DFT results

Y3Ag2Al7 [C2/m], Cd substituting for Al (6-fold site), 1 in 21 by r2SCAN => DOS within ~0.4 eV of EF 0.365 states/eV per atom
BaIn₃Bi₂(110) surface [C2/m, #12], 10.6 Å thick by HSE06 => calculated VBM–CBM gap 0.0 eV
Sr3In11 [C2/m], Pb substituting for In (10-fold site), 1 in 22 by HSE06 => ΔE_sub 0.1 eV
ordered Cs₀.₂K₀.₈H [C2/m, #12] by PBEsol => GH 9.80 GPa, VRH-averaged elastic modulus E 23.55 GPa, νH 0.202, polycrystalline longitudinal elastic wave velocity vl 3.571 km/s, transverse sound velocity vt of the polycrystalline aggregate 2.183 km/s
CdZn₄SeTe₄(112̄0) surface [R3m, #160], 6.4 Å thick by HSE06 => calculated VBM–CBM gap 2.5 eV
Cs₂CeCl₆(0001) surface [P3̄m1, #164], 6.0 Å thick by r2SCAN => surface energy per unit area 0.1 J m⁻²
MnIr3Al2 [P4/mmm], Ga substituting for Al, 1 in 8 by PBEsol+DMFT => highest long-lived on-site d-electron moment in the paramagnetic (PM) phase 3.780 μB, largest instantaneous d-shell magnetic moment 3.911 μB
PdW₁₅ [R3̄m, #166], distant pair by vdW-DF3-opt1 (remark: doubtful: it includes the strain energy of another functional's geometry) => binding energy Eb of the defect pair (negative for attraction) -0.099 eV